## gas-phase reaction NiCl$_{2}$ + HI → NiClI + HCl
PW6B95-D3(BJ)//ωB97X-D3(BJ) results
remark: the same calculation in ωB97M-V missed its lab check on activation energies; the saddle lies below the separated products
ΔH‡(298 K) relative to separated reactants on the triplet surface: -28.5 kJ mol⁻¹

## amorphous HfO2 with 6.7 F per nm², surface Hf atom (bonded to 7 O, and to Cl of the adsorbate; 3.8 Å below the adsorbate-free surface's top heavy atom) beside intact adsorbed BCl3, coverage 0.84 per nm²
PBEsol ΔSCF on r2SCAN+rVV10 geometries results
remark: its lab check passed, but had no case like this; one small patch, and a learned potential made the glass; the surface is metastable, as it has a lower form; less sure for a transition metal in a compound
E$_{B}$(Hf 4f7/2) − E$_{B}$(substrate Hf 4f7/2): 0.63 eV

## dehydroxylated α-quartz SiO$_{2}$(0001) with siloxane bridges, etch step (*O)2SiF2 + HF(g) + NH3(g) → (*O)SiF3 + *OH + NH3(g) (HF breaking the Si-O back bond, with NH3 as the proton's relay; once the site has reacted with 2 HF), simulation cell of 1.44 nm²
HSE06-D3(BJ)//r2SCAN+rVV10 with a ωB97M-V cluster correction results
remark: not checked against measurements; a better way to the gas may need less
E$_{des}$ of the gaseous product: 0.72 eV

## rock-salt GaN co-doped with 4.17 at.% Be and 4.17 at.% Ge (cation basis), zero stress, one Ga$_{44}$Be$_{2}$Ge$_{2}$N$_{48}$ special quasirandom structure (SQS)
r2SCAN+rVV10 results
V per cation: 18.60 Å3

## α-GaN, pair made of a Cd substitutional on Ga and a Mg substitutional on Ga, spin magnetic moments of 1 and 0 μB in charge states -1 and -2, respectively
HISS + one-dimensional multiphonon theory with HSE06 coupling results
remark: the pair isn't bound at some charges; from an extrapolated curve; other routes probably dominate; such values missed their lab check badly, and real capture can be far faster
hole trapping cross-section at 300 K, direct multiphonon mechanism, trap charge -2 before capture: 1e-17 cm²

## B4 ZnO, pair made of an Ag substitutional on Zn and a Zn vacancy defect, spin magnetic moments of 2 and 1 μB in charge states +1 and 0, respectively
DD-r2SCAN results
remark: the spin is unsure
(+/0) level relative to the valence band maximum: 0.76 eV
(+/0) level's depth below the conduction band minimum: 2.59 eV

## clean (110) surface of InP, O atom (bonded to H and O, and to In of the surface) of intact adsorbed H2O2, surface coverage 0.68 nm⁻²
r2SCAN+rVV10 results
remark: at best metastable, as a reacted form is lower
O–H bond length: 0.99 Å
O-O bond distance: 1.44 Å
adsorbate–substrate bond distance d(O–In): 2.36 Å
height along the surface normal, measured from the adsorbate-free slab's topmost heavy atom: 1.1 Å

## amorphous In-Zn mixed oxide with a molar In-to-Zn ratio of 1:1, Zn atom (bonded to 4 O at 1.90 to 2.03 Å) (the lower in coupling of 2 such), sample 5, generated by quenching, no defect introduced
HSE06 on r2SCAN geometries results
remark: such values missed their lab check; a learned potential made the glass
⁶⁷Zn NQCC (C_Q): 18.5 MHz